compound	symmetry	case	functional	square root of the one-axis MSD of rubidium atoms at 298 K from vdW-corrected r²SCAN [angstrom]
Rb3Ag3Sn14Sb6	Pm-3	element: Rb	r2SCAN+rVV10, harmonic	0.249